Simulation summary

ωB97M-V//ωB97X-D3(BJ) run on gaseous MoF3, name: molybdenum trifluoride (remark: not checked against measurements) finished: IP_vert = 9.95 eV, AIE = 9.54 eV, VEA = 1.03 eV
ωB97M-V//ωB97X-D3(BJ) run on gaseous Mo(MeCp)(CO), name: carbonyl(methylcyclopentadienyl)molybdenum (remark: a ground state's spin is unsure) finished: IP_vert = 6.49 eV, AIE = 6.21 eV
CCSD(T)//ωB97X-D3(BJ) run on gaseous C2HF, name: fluoroacetylene finished: IP_vert = 11.46 eV, AIE = 11.19 eV
CCSD(T)//ωB97X-D3(BJ) run on gaseous GeMe2I, name: iododimethylgermanium (remark: not checked against measurements) finished: IP_vert = 7.67 eV, AIE = 6.78 eV, adiabatic electron affinity EA_ad = 2.27 eV
B2GP-PLYP-D3(BJ)//ωB97X-D3(BJ) run on gaseous TiO(OH)2, name: dihydroxooxotitanium (remark: not checked against measurements) finished: IP_vert = 11.82 eV, AIE = 10.43 eV, VEA = 0.71 eV, adiabatic electron affinity EA_ad = 1.00 eV, vertical detachment energy of the anion = 1.17 eV
B2GP-PLYP-D3(BJ)//ωB97X-D3(BJ) run on gaseous CuCl(OH2), name: aquachlorocopper (remark: not checked against measurements; the double hybrid and the other functionals disagree; an electronic state is unsure) finished: IP_vert = 9.99 eV
B2GP-PLYP-D3(BJ)//ωB97X-D3(BJ) run on gaseous Sb(OMe), name: methoxoantimony (remark: not checked against measurements) finished: IP_vert = 7.79 eV, AIE = 7.63 eV, VEA = 0.96 eV, adiabatic electron affinity EA_ad = 1.08 eV, vertical detachment energy of the anion = 1.12 eV
r2SCAN-D4//ωB97X-D3(BJ) run on gaseous AuMe(PMe3), name: methyl(trimethylphosphine)gold (remark: not checked against measurements) finished: IP_vert = 8.04 eV, AIE = 7.58 eV
PBE0-D3(BJ)//ωB97X-D3(BJ) run on gaseous Me2O, name: dimethyl ether finished: IP_vert = 9.89 eV, AIE = 9.59 eV
r2SCAN-D4//ωB97X-D3(BJ) run on gaseous Ru(OAc)2, name: bis(acetato)ruthenium (remark: not checked against measurements) finished: IP_vert = 7.80 eV, AIE = 7.60 eV, VEA = 0.96 eV, adiabatic electron affinity EA_ad = 1.00 eV, vertical detachment energy of the anion = 1.12 eV
B2GP-PLYP-D3(BJ)//ωB97X-D3(BJ) run on gaseous AsH(CF3), name: hydrido(trifluoromethyl)arsenic (remark: not checked against measurements) finished: IP_vert = 9.85 eV, adiabatic ionization potential with rearrangement of the cation = 8.78 eV, VEA = 1.74 eV, adiabatic electron affinity EA_ad = 1.87 eV, vertical detachment energy of the anion = 1.98 eV
PBE0-D3(BJ)//ωB97X-D3(BJ) run on gaseous Ge(vinyl)2, name: divinylgermanium (remark: not checked against measurements) finished: IP_vert = 8.20 eV, AIE = 7.71 eV, VEA = 0.90 eV, adiabatic electron affinity EA_ad = 1.06 eV, vertical detachment energy of the anion = 1.06 eV
ωB97M-V//ωB97X-D3(BJ) run on gaseous MoO2Cl2(NMe3), name: dichlorodioxo(trimethylamine)molybdenum (remark: not checked against measurements) finished: IP_vert = 10.57 eV, ionization energy (adiabatic, cation in loosely held pieces) = 8.24 eV, VEA = 1.86 eV, adiabatic electron affinity EA_ad = 2.41 eV, vertical detachment energy of the anion = 2.79 eV
ωB97M-V//ωB97X-D3(BJ) run on gaseous WF5(NEtMe), name: (ethylmethylamido)pentafluorotungsten (remark: not checked against measurements) finished: IP_vert = 10.03 eV, VEA = 2.30 eV, adiabatic electron affinity EA_ad = 2.69 eV, vertical detachment energy of the anion = 3.12 eV
PBE0-D3(BJ)//ωB97X-D3(BJ) run on gaseous Si(OH)(OEt), name: ethoxo(hydroxo)silicon (remark: not checked against measurements) finished: IP_vert = 9.15 eV, AIE = 8.50 eV
CCSD(T)//ωB97X-D3(BJ) run on gaseous CoCl3, name: cobalt trichloride (remark: not checked against measurements) finished: IP_vert = 11.28 eV, adiabatic ionization potential with rearrangement of the cation = 10.87 eV, VEA = 4.09 eV, adiabatic electron affinity EA_ad = 4.41 eV